When AgZnCr4Se8 (F-43m) is calculated with DFT-r2SCAN, the ΔEf is -0.76 eV atom⁻¹.
When tetragonal thorium nitride bromide (P4/nmm) is calculated with r2SCAN+rVV10, the ΔEf is -2.27 eV atom⁻¹.
We ran DFT-r2SCAN on Ba2ZrTiO6 (Fm-3m) and found that its ΔEf is -3.50 eV atom⁻¹.
We ran r2SCAN+rVV10 on orthorhombic molybdenum dioxydifluoride (Cmcm) and found that its ΔEf is -2.45 eV atom⁻¹. Experiment gives MoO2F2 (phase not stated) a formation enthalpy of -1200 kJ/mol (298 K).
We ran DFT-r2SCAN on hexagonal Sr₃CoN₃ (P6₃/m) and found that its ΔEf is -0.70 eV atom⁻¹.
When ilmenite-type lithium metaarsenate is calculated with DFT-r2SCAN, the ΔEf is -1.72 eV atom⁻¹.
When monoclinic platinic sulfate (C2/m) is calculated with r2SCAN+rVV10, the ΔEf is -1.07 eV atom⁻¹.
We ran r2SCAN+U on orthorhombic Rb₂NaCoF₆ (Immm) and found that its ΔEf is -2.78 eV atom⁻¹.
We ran DFT-r2SCAN on CaInF5 (C2/c) and found that its ΔEf is -3.39 eV atom⁻¹.
When rhombohedral BaSr₂V₂O₈ (R-3m) is calculated with DFT-r2SCAN, the ΔEf is -3.13 eV atom⁻¹.
When rhombohedral Ba₃YMnS₆ (R-3c) is calculated with r2SCAN+rVV10, the ΔEf is -2.15 eV atom⁻¹.
When monoclinic nickel(II) tetrachloroaluminate (C2/c) is calculated with r2SCAN+U+rVV10, the ΔEf is -1.54 eV atom⁻¹.
We ran r2SCAN+U on monoclinic CaNi(SO₄)₂ (C2/m) and found that its ΔEf is -1.99 eV atom⁻¹.
When orthorhombic La₃SbO₇ (Cmcm) is calculated with DFT-r2SCAN, the ΔEf is -3.16 eV atom⁻¹.
We ran r2SCAN+U on monoclinic MnGe₂F₆ (P2₁/c) and found that its ΔEf is -2.46 eV atom⁻¹.
We ran DFT-r2SCAN on hexagonal Ca₃Co(CN)₃ (P6₃/m) and found that its ΔEf is -0.73 eV atom⁻¹.